{"formula": "Ga2Ge", "sg": "C2/m", "xc": "PBEsol", "remark": "doubtful: the cells may differ in a second way, such as a distortion that only some of them made, so their differences needn't come from the stated change", "mean Ge-site bond distance (CN = 12) [Å]": 2.966}